When the reaction C3H7Cl2Si* + H* → C3H8 + Cl2Si* at a full inhibitor layer of trichloro(propyl)silane (bound by Si(nPr)Cl3 + H* → SiC3H7Cl2* + HCl; 2.6 per nm²) on non-crystalline Si3N4 with 4.3 surface NH2 and 4.3 surface NH per square nanometer (1.16 nm² supercell) is calculated with transition-state theory on r²SCAN+rVV10 (remark: this method missed its lab check on layers' densities and losses; its edge-sharing tetrahedra may be unusually reactive; one patch of a glass that a learned potential made; the slab has a lower form; with estimated vibrations), the log10 of the prefactor of the forward reaction in s⁻¹ (250 °C) is 13.5 and the log10 of the rate constant of the forward reaction in s⁻¹ (250 °C) is -18.0.